{"formula": "YPt₂Ge", "sg": "Pnma", "xc": "MS-PBEl", "calculated bandgap [eV]": 0.00}
{"formula": "Zr₂N₂Te", "sg": "P6₃/mmc", "case": "(112̄0) facet, 7.3 Å film", "xc": "HSE06", "calculated bandgap [eV]": 1.42}
{"formula": "Pr2BiO2", "sg": "I4/mmm", "xc": "HSE06", "calculated bandgap [eV]": 0.00}
{"formula": "Rh₂ZnSn₄", "sg": "R3̄m", "case": "(101̄1) facet, 7.4 Å film", "xc": "HSE06", "calculated bandgap [eV]": 0.00}